DFT results

With hybrid DFT (HSE06), we obtain for CuCaN in P6<sub>3</sub>/mmc a computed E<sub>gap</sub> of 0.65 eV.
Calculations on WVN in P4/nmm with DFT (PBEsol) yield a calculated density of 12.67 g/cc, a ⟨d<sub>NN</sub>⟩ of 2.091 Å, a lattice parameter a of 2.969 Å, a c of 7.399 Å and an avg. NN distance at the W site (5 neighbors) of 2.161 Å.